AgTe3 in Im-3m
functional: r2SCAN+rVV10
absorptive part of the interband relative permittivity at 3 eV: 3.5
absorptive part of the interband relative permittivity at 5 eV: 4.2

AgTaO3 (silver tantalate) in R3c
functional: r2SCAN meta-GGA
electric field gradient Vzz at Ag: 3.78 ×10²¹ V/m²
ηQ(Ag): 0.00
electric field gradient Vzz at Ta: -0.161 ×10²¹ V/m²
ηQ(Ta): 0.00
absolute value of the nuclear quadrupole coupling constant of tantalum: 12.3 MHz
Ta NQR frequency ν_NQR (highest line): 2.64 MHz

Sc3CuAu2In3 in P-62m
functional: r2SCAN meta-GGA
absorption cross section per unit volume of a small sphere in water from 400 to 700 nm: 15 μm²/μm³
absorption cross section per unit volume of a small sphere in water from 700 to 1350 nm: 3.9 μm²/μm³

Sc3Mg4Pd4 in Immm
functional: r2SCAN meta-GGA
hyperbolic bandwidth: 0.00 eV
average imaginary part of the interband relative permittivity (800–2500 nm): 47

Sr2IrPd3Sn4 in P-4m2
functional: r2SCAN meta-GGA
bulk modulus K: 85 GPa

NiNpMoO6 in P-31c
functional: r2SCAN+U
energy separation between the spin-up and spin-down valence band maxima: 0.91 eV
opposite-spin conduction band edge above the CBM: 0.62 eV

Sr3Fe2O6 in R-3c
functional: r2SCAN+U
in-plane (ab) hole effective mass: 5.9 m0
mh* (∥ c): 1.6 m0

CsGd(CO3)2 in P-1
functional: r2SCAN meta-GGA
DOS effective mass md* of the conduction band: 32 m0
effective density of states in the conduction band at 300 K: 4.6e+21 per cm³
energy separation to the next conduction band of the same spin: 0.00 eV
separation between Ec↑ and Ec↓: 0.07 eV
mh*: 27 m0
density of states effective mass of holes: 15 m0